Simulation summary

We ran RPBE + Boltzmann transport on hcp Zn [P63/mmc] and found that its electrical resistivity due to phonon scattering at 295 K, current along a is 7.31 μΩ-cm, its c-axis phonon-limited resistivity at 295 K is 10.3 μΩ-cm and its direction-averaged phonon-limited resistivity at 295 K is 8.10 μΩ-cm.

We ran r2SCAN + Boltzmann transport with electron-phonon scattering on AuGa2 [Fm-3m] (remark: this method missed its lab check) and found that its intrinsic (phonon-limited) resistivity ρ at 295 K is 10.2 μΩ-cm and its phonon-limited electron mean free path at 295 K, calculated as ρλ divided by the phonon-limited resistivity is 10.3 nm.

When gamma-ZrH is calculated with PBEsol + Boltzmann transport with electron-phonon scattering (remark: the same calculation in r2SCAN missed its lab check), the electrical resistivity due to phonon scattering at 295 K, current along a is 33.8 μΩ-cm, the c-axis phonon-limited resistivity at 295 K is 16.7 μΩ-cm, the phonon-limited electrical resistivity at 295 K from the direction-averaged conductivity is 25.2 μΩ-cm and the phonon-limited electron mean free path at 295 K, calculated as ρλ divided by the phonon-limited resistivity is 4.85 nm.

We ran PBEsol + Boltzmann transport on C15 Mo<sub>2</sub>Zr (remark: the same calculation in r2SCAN missed its lab check) and found that its intrinsic (phonon-limited) resistivity ρ at 295 K is 12.5 μΩ-cm, its intrinsic (phonon-limited) resistivity ρ at 373 K is 16.2 μΩ-cm and its intrinsic (phonon-limited) resistivity ρ at 673 K is 30.4 μΩ-cm.

We ran RPBE + Boltzmann transport on yttrium nickel silicide (YNi<sub>2</sub>Si<sub>2</sub>) [I4/mmm] (remark: the same calculation in r2SCAN missed its lab check) and found that its electrical resistivity due to phonon scattering at 295 K, current along a is 22.1 μΩ-cm, its c-axis phonon-limited resistivity at 295 K is 12.0 μΩ-cm and its direction-averaged phonon-limited resistivity at 295 K is 17.3 μΩ-cm.

We ran r2SCAN + Boltzmann transport on D019 Ir<sub>3</sub>Mo (remark: this method missed its lab check) and found that its electrical resistivity due to phonon scattering at 295 K, current along a is 14.9 μΩ-cm, its c-axis phonon-limited resistivity at 295 K is 14.3 μΩ-cm and its direction-averaged phonon-limited resistivity at 295 K is 14.7 μΩ-cm.

We ran RPBE + Boltzmann transport with electron-phonon scattering on LaNiC2 [Amm2] (axes a < b < c) (remark: the same calculation in r2SCAN missed its lab check) and found that its electrical resistivity due to phonon scattering at 295 K, current along a is 73.6 μΩ-cm, its phonon-limited electrical resistivity along b at 295 K is 99.3 μΩ-cm, its c-axis phonon-limited resistivity at 295 K is 123 μΩ-cm, its phonon-limited electrical resistivity at 295 K from the direction-averaged conductivity is 94.4 μΩ-cm and its phonon-limited electron mean free path at 295 K, calculated as ρλ divided by the phonon-limited resistivity is 1.84 nm.

When B2 RuSi is calculated with r2SCAN + Boltzmann transport with electron-phonon scattering (remark: this method missed its lab check), the intrinsic (phonon-limited) resistivity ρ at 295 K is 4.29 μΩ-cm and the phonon-limited electron mean free path at 295 K, calculated as ρλ divided by the phonon-limited resistivity is 41.0 nm.